When non-polar orthorhombic (Pbcn) HfO2 with Ce on 6.25% of the cation sites, with the dopants filling adjacent cation planes in turn, normal to the polar phase's c axis (fully relaxed Hf30Ce2O64 supercell) is calculated with PBEsol, the min(apc, bpc, cpc) is 4.946 Å, the intermediate pseudocubic lattice parameter is 5.214 Å and the largest of the three pseudocubic cell lengths is 5.703 Å.
When polar orthorhombic (Pca21) ZrO2 with Al on 6.25% of the cation sites and compensating vacancies on 1.56% of the O sites (-1% biaxial strain relative to the polar phase's (001) plane, lowest-energy orientation for this phase, one Zr30Al2O63 SQS cell) is calculated with r2SCAN+rVV10 (remark: not checked against measurements), the min(apc, bpc, cpc) is 4.993 Å, the intermediate pseudocubic lattice parameter is 5.100 Å and the largest of the three pseudocubic cell lengths is 5.204 Å.
We ran r2SCAN+rVV10 on monoclinic Hf0.5Zr0.5O2, space group P21/c (+3% biaxial strain relative to the polar phase's (111) plane, lowest-energy orientation for this phase, one Hf16Zr16O64 SQS cell) (remark: not checked against measurements) and found that its min(apc, bpc, cpc) is 4.977 Å, its intermediate pseudocubic lattice parameter is 5.141 Å and its largest of the three pseudocubic cell lengths is 5.342 Å.
When polar orthorhombic (Pca21) ZrO2 with Sc on 6.25% of the cation sites and compensating vacancies on 1.56% of the O sites (+2% biaxial strain relative to the polar phase's (111) plane, lowest-energy orientation for this phase, one Zr30Sc2O63 SQS cell) is calculated with LDA (remark: not checked against measurements), the min(apc, bpc, cpc) is 5.050 Å, the intermediate pseudocubic lattice parameter is 5.078 Å and the largest of the three pseudocubic cell lengths is 5.239 Å.